r²SCAN run on Pa6NpN12 (space group R-3), at 600 K finished: phonon thermal conductivity (κ_ph) = 4.6 W m-1 K-1, monoisotopic lattice thermal conductivity = 4.6 W m-1 K-1, phonon thermal conductivity for a grain size of 100 nm = 3.4 W m-1 K-1, lattice heat diffusivity = 1.7 mm²/s, volumetric specific heat at constant volume = 2.69 MJ/(m³ K), heat-capacity-weighted phonon–phonon linewidth in per cent of frequency = 3.4
r²SCAN run on monoclinic BiLa₃O₃ (space group C2/m), at a temperature of 600 K finished: phonon thermal conductivity (κ_ph) = 1.2 W m-1 K-1, monoisotopic lattice thermal conductivity = 1.2 W m-1 K-1, phonon thermal conductivity for a grain size of 100 nm = 1.0 W m-1 K-1, lattice heat diffusivity = 0.69 mm²/s, volumetric specific heat at constant volume = 1.79 MJ/(m³ K), heat-capacity-weighted phonon–phonon linewidth in per cent of frequency = 7.9
r²SCAN+rVV10 run on Janus SnSeS (space group P3m1), at 600 K finished: phonon thermal conductivity (κ_ph) = 4.1 W m-1 K-1, monoisotopic lattice thermal conductivity = 4.1 W m-1 K-1, phonon thermal conductivity for a grain size of 100 nm = 2.8 W m-1 K-1, lattice heat diffusivity = 2.5 mm²/s, volumetric specific heat at constant volume = 1.65 MJ/(m³ K), heat-capacity-weighted phonon–phonon linewidth in per cent of frequency = 4.7
r²SCAN run on LiBC (space group P63/mmc), at 600 K finished: phonon thermal conductivity (κ_ph) = 51 W m-1 K-1, monoisotopic lattice thermal conductivity = 55 W m-1 K-1, phonon thermal conductivity for a grain size of 100 nm = 40 W m-1 K-1, lattice heat diffusivity = 12 mm²/s, volumetric specific heat at constant volume = 4.42 MJ/(m³ K), heat-capacity-weighted phonon–phonon linewidth in per cent of frequency = 2.0
r²SCAN run on monoclinic Ca₄O₃F₂ (space group C2/m), at a temperature of 300 K finished: phonon thermal conductivity (κ_ph) = 7.6 W m-1 K-1, monoisotopic lattice thermal conductivity = 7.7 W m-1 K-1, phonon thermal conductivity for a grain size of 100 nm = 5.6 W m-1 K-1, lattice heat diffusivity = 3.3 mm²/s, volumetric specific heat at constant volume = 2.30 MJ/(m³ K), heat-capacity-weighted phonon–phonon linewidth in per cent of frequency = 1.8
r²SCAN run on orthorhombic HfCa₂S₄ (space group Cmmm), at a temperature of 600 K finished: phonon thermal conductivity (κ_ph) = 2.8 W m-1 K-1, monoisotopic lattice thermal conductivity = 2.8 W m-1 K-1, phonon thermal conductivity for a grain size of 100 nm = 2.2 W m-1 K-1, lattice heat diffusivity = 1.7 mm²/s, volumetric specific heat at constant volume = 1.63 MJ/(m³ K), heat-capacity-weighted phonon–phonon linewidth in per cent of frequency = 4.0
r²SCAN run on hexagonal CuHo₃SiS₇ (space group P6₃), at a temperature of 300 K finished: phonon thermal conductivity (κ_ph) = 2.0 W m-1 K-1, monoisotopic lattice thermal conductivity = 2.0 W m-1 K-1, phonon thermal conductivity for a grain size of 100 nm = 1.4 W m-1 K-1, lattice heat diffusivity = 1.1 mm²/s, volumetric specific heat at constant volume = 1.87 MJ/(m³ K), heat-capacity-weighted phonon–phonon linewidth in per cent of frequency = 1.9
r²SCAN+rVV10 run on tetragonal GaInMgTe₄ (space group I-4), at a temperature of 600 K finished: phonon thermal conductivity (κ_ph) = 1.6 W m-1 K-1, monoisotopic lattice thermal conductivity = 1.6 W m-1 K-1, phonon thermal conductivity for a grain size of 100 nm = 1.1 W m-1 K-1, lattice heat diffusivity = 1.3 mm²/s, volumetric specific heat at constant volume = 1.23 MJ/(m³ K), heat-capacity-weighted phonon–phonon linewidth in per cent of frequency = 2.7